At the ωB97X-D3(BJ) level, the gas-phase reaction Ru(C2H5)Cp(CO)2 + Si(OH)(OSiH3)3 → RuCp(OH)(CO)2 + Si(OSiH3)3(CH2CH3) (second reactant: a molecular model of a lone silanol; surface modeled: silica) shows a d(Ru–O) of the new bond in the first product of 2.03 Å, a Mayer bond order (MBO) of the newly formed Ru–O bond in the first product of 0.85, a Hirshfeld charge of Ru in the first product of 0.38 e, a Si-C distance (new bond, second product) of 1.84 Å, a Mayer bond order between the newly bonded Si and C atoms in the second product of 1.16 and a Hirshfeld partial charge on Si at the reaction center of the second product of 0.56 e. According to ωB97X-D3(BJ), gaseous RuOCl3 (name: trichlorooxoruthenium) has a Ru-O internuclear distance of 1.618 Å, a min. Ru-Cl distance (centre to ligand) of 2.192 Å, a longest center-to-ligand Ru–Cl distance of 2.207 Å, a θ_min(Cl–Ru–Cl) of 96 degrees, a θ_max(Cl–Ru–Cl) of 111 degrees and a smallest Cl–Ru–O bond angle of 109 degrees. According to ωB97X-D3(BJ), gaseous Ru(O)H2⁻ (doublet, anion of: dihydridooxoruthenium) has a Ru-O internuclear distance of 1.666 Å, a Ru–H interatomic distance (central atom to ligand) of 1.644 Å, a hydrogen–ruthenium–hydrogen angle of 112 degrees, a smallest H–Ru–O bond angle of 117 degrees and a largest H–Ru–O bond angle of 118 degrees. According to ωB97X-D3(BJ), the gas-phase silylation Ru(acac)2(CO)2 + SiH4 → Ru(SiH3)(acac)(CO)2 + Hacac (Hacac: acetylacetone (enol), acac: acetylacetonate) has a Ru–O bond distance (reacting bond, first reactant) of 2.05 Å, a Mayer bond order of the reacting Ru-O bond in the first reactant of 0.96, a net charge on the Ru atom in reactant 1 by Hirshfeld partitioning of 0.45 e, a d(H–Si) of the reacting bond in the second reactant of 1.48 Å and a Mayer bond order of the second reactant's reacting hydrogen–silicon bond of 0.96. According to ωB97X-D3(BJ), gaseous RuOBr3 (name: tribromooxoruthenium) has a Ru-O internuclear distance of 1.619 Å, a min. Ru-Br distance (centre to ligand) of 2.326 Å, a longest center-to-ligand Ru–Br distance of 2.344 Å, a θ_min(Br–Ru–Br) of 96 degrees, a θ_max(Br–Ru–Br) of 112 degrees and a smallest Br–Ru–O bond angle of 109 degrees. At the ωB97X-D3(BJ) level, the gas-phase oxygen transfer Ru(chd)(CO)2 + N2O → RuO(chd)(CO)2 + N2 (chd: 1,3-cyclohexadiene) (remark: a species has a lower, rearranged form) shows a d(Ru–O) of the new bond in the first product of 1.72 Å, a Mayer bond order (MBO) of the newly formed Ru–O bond in the first product of 1.60 and a Hirshfeld charge of Ru in the first product of 0.44 e. According to ωB97X-D3(BJ), gaseous Ru(OH)⁺ (quintet, cation of: hydroxoruthenium) has a Ru-O internuclear distance of 1.821 Å. At the ωB97X-V level, the gas-phase reaction RuO4 + HOSiH2OSiH2OH → RuO3(OSiH2OSiH2OH)(OH) (second reactant: a molecular model of a pair of neighbouring silanols; surface modeled: silica) (remark: the new group bends back onto the metal, which a surface may not allow; a species has a lower, rearranged form) shows a product Ru-O bond length (bond formed by the reaction) of 1.98 Å, a Mayer bond order between the newly bonded Ru and O atoms in the product of 0.69, a H-O distance (shorter new bond in the product) of 0.96 Å, a H-O Mayer bond order (shorter new bond in the product) of 0.92, a H-O distance (longer new bond in the product) of 0.97 Å and a H-O Mayer bond order (longer new bond in the product) of 0.93. According to ωB97X-D3(BJ), gaseous RuOF⁺ (singlet, cation of: fluorooxoruthenium) has a Ru-O internuclear distance of 1.560 Å, a Ru-F internuclear distance of 1.775 Å and a F-Ru-O bond angle of 157 degrees. According to ωB97X-D3(BJ), gaseous Ru(OMe)3 (name: trimethoxoruthenium) has a Ru–O interatomic distance (central atom to ligand) of 1.838 Å and an oxygen–ruthenium–oxygen angle of 120 degrees. At the ωB97X-D3(BJ) level, the gas-phase reaction Ru(C2H5)Cp(CO)2 + C6H5OH → Ru(OC6H5)(C2H5)(CO)2 + CpH (second reactant: a molecular model of a phenolic hydroxyl; surface modeled: an oxidised carbon mask, or a resist) (remark: the new group bends back onto the metal, which a surface may not allow) shows a d(Ru–O) of the new bond in the first product of 2.06 Å, a Mayer bond order (MBO) of the newly formed Ru–O bond in the first product of 0.50 and a Hirshfeld charge of Ru in the first product of 0.38 e. At the ωB97X-D3(BJ) level, gaseous RuOF3⁻ (singlet, anion of: trifluorooxoruthenium) (remark: a ground state's spin is unsure) shows a Ru-O internuclear distance of 1.640 Å, a Ru–F interatomic distance (central atom to ligand) of 1.929 Å, a fluorine–ruthenium–fluorine angle of 94 degrees and a F-Ru-O bond angle of 123 degrees.